harmonic transition-state theory on RPBE//rev-vdW-DF2 predicts that the CHC(O)O* + O* → CC(O)O* + OH* step on the (211) surface of Ir has a log10 of the forward rate constant in s⁻¹ (200 °C, per site at unit coverages) of -6.0, a log10 of the forward rate constant in s⁻¹ (300 °C, per site at unit coverages) of -2.7, a log10 of the forward rate constant in s⁻¹ (400 °C, per site at unit coverages) of -0.4 and a log10 of the backward rate constant in s⁻¹ (300 °C, per site at unit coverages) of -6.3.
ωB97M-V//ωB97X-D3(BJ) predicts that the gas-phase dissociative ionization e⁻ + TiCp2Cl2 → TiCpCl2 + Cp⁺ + 2 e⁻ (remark: not checked against measurements) has a thermochemical threshold energy at 0 K of 10.47 eV.
LDA on r²SCAN+rVV10 geometries gives the short-circuited Pd/PbTiO<sub>3</sub>/Pd heterostructure (tetragonal P4mm film, all layers (001)-oriented) (17 cation planes thick, ending in TiO2, fcc Pd strained to fit the film, abrupt single-domain model) (remark: the same calculation in r2SCAN+rVV10 missed its lab check; carriers spilled into the film in r2SCAN+rVV10, so barriers and fields reflect a pinned band edge, not the interface; includes any change in the interface's bonding) a change in the electron barrier on polarization switching (pointing away from the electrode minus toward it) of 0.98 eV.
a collision-limit estimate on PBE0-D3(BJ) predicts that the gas-phase reaction [InH2(OMe)]2 → 2 InH2(OMe) (remark: not checked against measurements) has a log10 of an upper bound on the high-pressure rate constant in s⁻¹ (200 °C) of -2.6, a log10 of an upper bound on the high-pressure rate constant in s⁻¹ (300 °C) of 1.2 and a log10 of an upper bound on the high-pressure rate constant in s⁻¹ (400 °C) of 3.8.
r2SCAN gives Bi-doped Ge (Fd-3m, 6.8×10²⁰ cm⁻³, 1.56 at.% substitutional Bi) (periodic dopants in charge state q = 0, undoped lattice parameters from r2SCAN, w/o SOC, CB edge taken as E<sub>c</sub>(L)) (remark: not checked against measurements) a shift of the valence band edge on doping (aligned at the host's cores) of -0.038 eV, a spectral weight kept by the valence band edge of 99 %, a share of the valence band edge on Bi of 2.3 %, a shift of the conduction band edge on doping (aligned at the host's cores) of -0.074 eV, a spectral weight kept by the conduction band edge of 96 % and a share of the conduction band edge on Bi of 2.6 %.
HSE06 predicts that the point defect Si<sub>Li</sub> in trigonal LiNbO<sub>3</sub> has a distance from the Si atom to its nearest neighbour, O (charge +3) of 1.79 Å, a displacement of the Si atom from the lattice site (charge +3) of 0.24 Å, a distance from the Si atom to its nearest neighbour, O (charge +1) of 1.75 Å and a displacement of the Si atom from the lattice site (charge +1) of 0.28 Å.
rev-vdW-DF2//r²SCAN+rVV10 predicts that MoO2Cl2 adsorbed on hydroxylated monoclinic ZrO2(-111), with 4.5 bridging OH per nm² (coverage 0.75 per nm², intact) (remark: not checked against measurements; a bond of the surface opens) has an adsorption energy (negative if bound) of -2.21 eV.
LAK on r²SCAN geometries predicts that an In atom (bonded to 6 O; 3.46 Å from the defect) at interstitial H (charge -1; as H on metal; nearest metals Zn at 1.8 Å, In at 1.9 Å, Zn at 2.5 Å, In at 2.7 Å and Ga at 3.3 Å) in non-crystalline In–Ga–Zn oxide with [In]:[Ga]:[Zn] = 3:1:2 (remark: such values missed their lab check, which had only other elements; a learned potential made the glass; usually not the lowest form at this charge; includes a lasting rearrangement of the glass; the sign means little, as η is near 1) has a quadrupole coupling C_Q of ¹¹⁵In of -186 MHz.
BEEF-vdW on rescaled rev-vdW-DF2 geometries predicts that one O solute atom at a substitutional site 4.0 Å under the FM Ni(111) surface (O displaced from the lattice site after relaxation) (remark: the same calculation in rev-vdW-DF2 missed its lab check on pure metals) has a substitution energy (O taken from gaseous H2O minus H2, Ni returned to ferromagnetic solid Ni) of 3.09 eV.
PBEsol gives (0001) cleavage through a layer of substitutional As on Co sites in hexagonal Co (space group P6<sub>3</sub>/mmc) (4.78 As atoms/nm² (1 per 4 primitive surface cells), charge-neutral supercell, cleaved between atomic layers 1.98 Å apart) a rigid separation energy (at a rigid opening of 0.25 Å) of 0.366 J/m², a rigid separation energy (at a rigid opening of 0.45 Å) of 0.927 J/m², a rigid separation energy (at a rigid opening of 0.51 Å) of 1.107 J/m², a rigid separation energy (at a rigid opening of 0.65 Å) of 1.523 J/m², a rigid separation energy (at a rigid opening of 0.9 Å) of 2.198 J/m² and a rigid separation energy (at a rigid opening of 1.4 Å) of 3.150 J/m².
harmonic transition-state theory on RPBE//rev-vdW-DF2 gives *CHCHC → *CCHC + *H over Rh(211) a log10 of the forward rate constant in s⁻¹ (200 °C) of 2.9, a log10 of the forward rate constant in s⁻¹ (300 °C) of 4.8, a log10 of the forward rate constant in s⁻¹ (400 °C) of 6.1 and a log10 of the backward rate constant in s⁻¹ (300 °C, per site at unit coverages) of 7.5.
a collision-limit estimate on CCSD(T)//PBE0-D3(BJ) predicts that the gas-phase reaction GeH3(OEt) → GeH2(OEt) + H (remark: not checked against measurements) has a log10 of an upper bound on the high-pressure rate constant in s⁻¹ (200 °C) of -21.9, a log10 of an upper bound on the high-pressure rate constant in s⁻¹ (300 °C) of -15.1 and a log10 of an upper bound on the high-pressure rate constant in s⁻¹ (400 °C) of -10.3.
r²SCAN on r²SCAN+rVV10 geometries predicts that one He atom in a-SiCN:H (21 at.% H, Si<sub>46</sub>N<sub>32</sub>C<sub>26</sub>H<sub>28</sub>) (remark: not checked against measurements; the glass is a bond-switching model) has a barrier to permeation (highest point of the easiest path through the glass, relative to the free gas, median over 5 cells) of 0.67 eV and a barrier to diffusion (highest point of the easiest path through the glass, relative to the lowest site, median over 5 cells) of 0.64 eV.
r²SCAN+rVV10 gives single potassium adatom on suspended monolayer PtSe<sub>2</sub> (1T polytype) without defects (relaxed adsorption geometry) (remark: the spin state depends on the k-mesh) a Hirshfeld moment of K of 0.04 μB and a net spin moment of 1 μB.
r²SCAN-D4//ωB97X-D3(BJ) gives the gas-phase dissociative ionization e⁻ + Ru(allyl)Cl(CO) → RuCl(CO) + allyl⁺ + 2 e⁻ (remark: not checked against measurements; a ground state's spin is unsure) a thermochemical threshold energy at 0 K of 11.64 eV.
HSE06 gives interstitial H near the interface of Al2O3 on GaN(0001) (4.6 Å into the amorphous Al2O3 from interface 2, the N face, (000-1), of GaN against Al2O3, bonded to 1 O at charge +1, bonded to 1 Al at charge -1) (remark: one site in one model; a metastable level; this method missed its lab check; includes rebonding) a vertical level above valence band of GaN (charge 0 to -1) of 3.25 eV, a relaxation energy after the vertical transition (charge 0 to -1) of 2.12 eV and a mass-weighted displacement ΔQ between the charge states (0/-1) of 3.9 amu^½ Å.